Calculated properties

LAK on r2SCAN geometries predicts that an In atom (bonded to 6 O; 2.22 Å from the defect) at an O vacancy (charge +2; the missing O was bonded to 4 In; nearest metals In at 2.2 Å, In at 2.3 Å, In at 2.3 Å, In at 2.5 Å and In at 3.6 Å) in amorphous In-Ga-O with In:Ga = 2:1 (remark: such values missed their lab check, which had only other elements; a learned potential made the glass) has a ¹¹⁵In NQCC (C_Q) of 211 MHz.

r2SCAN meta-GGA predicts that an O atom (bonded to 3 In; 3.57 Å from the defect) at an O vacancy holding one H (charge +1; as H on metal; the missing O was bonded to 2 In and 1 Ga; nearest metals In at 1.8 Å, In at 2.2 Å, Ga at 2.8 Å, In at 3.2 Å and In at 3.6 Å) in amorphous 10:1:1 indium-gallium-zinc oxide (remark: such values missed their lab check; a learned potential made the glass) has a ¹⁷O quadrupolar coupling constant C_Q of 4.89 MHz and a quadrupolar asymmetry parameter ηQ of 0.66.

ωB97M-V//ωB97X-D3(BJ) predicts that electron-attachment-induced ligand dissociation of gaseous TiCl₄(py) into TiCl₄⁻ and py (py: pyridine) (remark: not checked against measurements) has a thermochemical threshold at 0 K of -2.46 eV.

r2SCAN+rVV10 predicts that Pca2₁ Hf₀.₅Zr₀.₅O₂ with 12.5% Sc on cation sites, compensated by vacancies on 3.12% of O sites (clamped to the polar phase's (111) plane at +2% biaxial strain, in its own lowest orientation, one quasi-random Hf14Zr14Sc4O62 cell) (remark: the best-oriented polar phase is strongly distorted) has an effective coordination of Sc atoms of 5.9, an average bond length of Sc of 2.138 angstrom, an effective coordination of Hf atoms of 6.5, an average bond length of Hf of 2.131 angstrom, an effective coordination of Zr atoms of 6.4 and an average bond length of Zr of 2.146 angstrom.

RPBE at r2SCAN's lattice predicts that a gallium–carbon defect pair (GaAl–CN) in wurtzite AlN (charge -1, C3v symmetry) has a mean C–Al distance (defect C to 3 Al neighbours) of 1.889 angstrom.

r2SCAN-D4//ωB97X-D3(BJ) predicts that the reactant complex of the gas-phase ligand exchange BH(CH3)2 + AlH3 → BH2CH3 + AlH2(CH3) (singlet) (remark: not checked against measurements) has an enthalpy change from the free reactants at 298 K of -129.3 kJ/mol.

LAK on r2SCAN geometries gives an O atom (bonded to 1 In and 3 Zn at 1.91 to 2.32 Å) in amorphous In-Ga-Zn oxide (In:Ga:Zn = 2:1:2) (defect-free, quenched sample 7) (remark: such values missed their lab check; a learned potential made the glass) a ¹⁷O quadrupolar coupling constant C_Q of 1.02 MHz.

r2SCAN meta-GGA gives anatase TiO₂ (I41/amd) with a 6.25% Si fraction on the Ti sublattice (1.8×10²¹ cm⁻³) (periodic array of neutral dopants, at the undoped r2SCAN lattice, no spin-orbit coupling) (remark: not checked against measurements) a doped-to-undoped conduction band velocity ratio at the filling level for one electron per dopant, corrected for supercell band folding of 0.96, a spectral weight retained by the unfolded CB at the energy that one electron per dopant would fill it to of 90 %, a Si contribution to the conduction band at the energy reached by filling it with one electron per dopant of 0.0 % and a host CB weight on the substitution site before doping (at EF for one electron per dopant) of 6.0 %.

PBE0-D3(BJ)/SMD//B3LYP-D4 predicts that the splitting of the germanium–oxygen bond in GeH₃-OH by the joint action of HF and the H₃O⁺ cation in water (3 further explicit waters, etchant at 1 mol/L, its parts already together, associative path) (remark: this method missed its lab check) has a Gibbs free energy of the reactant complex relative to the separated reactants at 25 °C of 16.7 kJ/mol.

harmonic transition-state theory on RPBE//rev-vdW-DF2 gives the reaction Ni(EtCp)* + O* → Ni(cyclo[C(CHCH3)CHCHCHCH])* + OH* on Ni(111) (remark: an adsorbate's ring lies on the surface, and has nearly left its metal; the barrier may be too low, as DFT didn't follow the whole path) a base-10 logarithm of the per-site reverse rate constant in s⁻¹ at 300 °C and unit coverages of 13.1.

r2SCAN on r2SCAN+rVV10 geometries predicts that a Zr atom (bonded to 4 Cl, and to 3 N of the surface) of intact adsorbed ZrCl4 on NH-terminated TiN(111) (1 ML of NH on the sites of the next N layer) (coverage 1.08 per nm²) (remark: an idealized termination) has a ground-state Bader charge of Zr of 2.40 e, a Bader charge on core-ionised Zr, counting the hole's positive charge of 2.18 e and an adsorbate's uptake of Bader electrons in response to core ionisation (overstates the charge transfer) of 0.94.

DFT (PBEsol) predicts that P diffusion along the Σ3 (111)[1-10] symmetric tilt grain boundary in fcc Cu (remark: the same calculation in r2SCAN missed its lab check) has a ΔE_seg (reference: most stable solute site in bulk Cu, negative = segregation favored) of -0.03 eV.

r2SCAN meta-GGA predicts that a single oxygen vacancy with an added NH unit near the amorphous HfO₂/amorphous InGaZn₄O₇ heterointerface (0.6 Å into the amorphous InGaZn4O7 from interface 1) (remark: one site in one model; one charge is only metastable; the glass itself may hold the carrier; the passivant doesn't stay bonded at the defect; includes a wider rearrangement of the stack; the same calculation in HSE06 missed its lab check) has a (+4/+3) charge transition level above the VBM of amorphous InGaZn₄O₇ of 1.41 eV.

optB88-vdW//rev-vdW-DF2 predicts that the loss of one H atom from adsorbed CH₃CC to the Hf/N-terminated HfN(100) surface, leaving CH₂CC* and H* (remark: not checked against measurements) has a reaction energy for separately adsorbed reactants and products of -0.20 eV.

LAK on r2SCAN geometries gives a Ga atom (bonded to 4 O; 2.09 Å from the defect) at an O vacancy (charge +2; the missing O was bonded to 3 Ga; nearest metals Ga at 2.1 Å, Ga at 2.4 Å, Ga at 2.5 Å, In at 3.2 Å and Ga at 3.3 Å) in amorphous In-Ga-O with In:Ga = 1:2 (remark: such values missed their lab check; a learned potential made the glass) a ⁷¹Ga QCC (C_Q) of 33.6 MHz.

r2SCAN+rVV10 gives the band of the O-H stretch of OH bonded to Si (one mode per cell) at the reacting site after the step Hf-O-H* + ZrCl4 → Hf-O-ZrCl3* + HCl (earlier: HfCl4 binds at O-H and loses Cl as HCl, then H2O replaces the grafted group's Cl with OH, releasing HCl (three times)) on α-cristobalite SiO₂(101) surface with 4.9 single silanol groups per nm² (1.6 nm² cell) (remark: the product may have lower forms) an average length of the stretching bonds of 0.962 angstrom and a Cartesian interatomic force constant along the bond of 49.9 eV/Å².